First-principles data

PBE run on orthorhombic TaWMo2 in Cmm2, (010) face, film thickness 9.1 Å finished: calculated band gap = 0.00 eV
PBE+D4 run on monoclinic CsRbGa2S4 in C2, (100) face, film thickness 14.1 Å finished: calculated band gap = 2.60 eV
GW (G0W0@PBE) run on zinc-blende AlAs in F-43m finished: calculated band gap = 1.97 eV [experimental value: band gap = 2.16 eV (approximate)]
PBEsol run on orthorhombic Ti4NbN5 in Immm, (001) face, film thickness 15.0 Å finished: calculated band gap = 0.00 eV